HSE06 with r2SCAN's spin-orbit shift run on 1L-WSTe/1L-ZrNI (remark: unreliable, as it has next to no gap) finished: calculated lower sheet's gap = 1.17 eV, calculated upper sheet's gap = 1.65 eV
HSE06 with r2SCAN's spin-orbit shift run on MgI2 on ZrSe3 finished: calculated lower sheet's gap = 1.22 eV, calculated upper sheet's gap = 4.25 eV
HSE06 with r2SCAN's spin-orbit shift run on MoSe2 on HfSe2 finished: calculated lower sheet's gap = 1.13 eV, calculated upper sheet's gap = 1.79 eV
HSE06 with r2SCAN's spin-orbit shift run on 1L-PtTeSe/1L-PdSe2 finished: calculated lower sheet's gap = 2.25 eV, calculated upper sheet's gap = 1.13 eV
HSE06 with r2SCAN's spin-orbit shift run on PtSTe on MoTe2 finished: calculated lower sheet's gap = 1.37 eV, calculated upper sheet's gap = 1.23 eV
HSE06 with r2SCAN's spin-orbit shift run on 1L-GeS/1L-CdI2 finished: calculated lower sheet's gap = 3.12 eV, calculated upper sheet's gap = 2.38 eV
HSE06 with r2SCAN's spin-orbit shift run on 1L-BiTeCl/1L-GaS finished: calculated lower sheet's gap = 3.30 eV
HSE06 with r2SCAN's spin-orbit shift run on HfNCl on WS2 finished: calculated lower sheet's gap = 2.04 eV, calculated upper sheet's gap = 3.37 eV
HSE06 with r2SCAN's spin-orbit shift run on InOBr on WSSe finished: calculated lower sheet's gap = 1.90 eV, calculated upper sheet's gap = 3.65 eV
HSE06 with r2SCAN's spin-orbit shift run on 1L-PtTe2/1L-HfSe2 (remark: unreliable, as it has next to no gap) finished: calculated lower sheet's gap = 1.13 eV, calculated upper sheet's gap = 0.646 eV
HSE06 with r2SCAN's spin-orbit shift run on 1L-MgI2/1L-GeI2 finished: calculated lower sheet's gap = 2.66 eV, calculated upper sheet's gap = 4.25 eV
HSE06 with r2SCAN's spin-orbit shift run on 1L-MoTe2/1L-WTeSe finished: calculated lower sheet's gap = 1.49 eV, calculated upper sheet's gap = 1.37 eV